Simulation summary

crystal; system; functional; remark; result
InP (indium phosphide); C replacing In, neutral, 1 unpaired electron, C relaxed off the site; r2SCAN meta-GGA; -; "distance from C to P (the 3 nearest P among the neighbors of C and of its starting site) 1.86 Å; stretching force constant between C and P (the 3 nearest P among the neighbors of C and of its starting site) 8.6 eV/Å²; distance from C to P (the 4th nearest P among the neighbors of C and of its starting site) 3.12 Å; stretching force constant between C and P (the 4th nearest P among the neighbors of C and of its starting site) 0.0 eV/Å²"
cubic boron phosphide; C replacing B, neutral, 1 unpaired electron; DFT (PBEsol); from a small supercell, whose images affect the defect strongly; distance from C to P (the 4 nearest P) 1.94 Å